First-principles data

TlBaSnNbO6 (space group F-43m) by DFT (r2SCAN) -> cell volume per atom 14 Å^3/atom